Formula & Space group & Case & Theory & Result & experimental value \\
\hline
Li-Ca compound LiCa3 & Pm-3m & - & DFT-PBE & volume 37.6 A^3/atom & - \\
sodium chloride NaCl & - & pressurized to 6 GPa & DFT-PBEsol & bulk elastic modulus 52 GPa & NaCl (halite, Fm-3m) at ambient pressure: bulk modulus 24.7 GPa (adiabatic) \\